Benchmark for KSbClF3 (Pbca)

Density
- calculated, r²SCAN: 3.54 g/cm³
- calculated, PBE0: 3.39 g/cm³
- lab: 3.5 g/cm³ (measured density)